First-principles data

PBEsol run on Cs2HfF6 (Fm-3m) finished: bulk elastic modulus = 14 GPa